When the etch step (*Ge)(*Si)(*SiF)GeF + F2(g) → (*Si)(*SiF)GeF2 + *GeF (F2 breaking the Ge-Ge back bond) on Si0.5Ge0.5(100)-(2×1), with one F on each dimer atom (at the Ge that starts bonded to F at 1.75, Si at 2.40, Si at 2.47 and Ge at 2.43 Å, whose 2.43 Å bond breaks, 1.22 nm² cell) is calculated with r2SCAN+rVV10 (remark: one random arrangement of the alloy), the length of the new Ge-F bond in the product (shorter of two) is 1.73 Å and the length of the new Ge-F bond in the product (longer of two) is 1.81 Å.